Simulation summary

Cr₂TiS₆ (C2/m, no. 12) by HISS -> theoretical electronic band gap 0.00 eV
TbNaSe₂(11-20) (R-3m, no. 166), 8.2 Å film by HSE (remark: doubtful) -> theoretical electronic band gap 2.82 eV